Simulation summary

Q: What does DFT (r2SCAN) give for Ti2Ni (Fm-3m)?
A: The density of states within about 0.2 eV of the Fermi level is 1.589 states/eV per atom.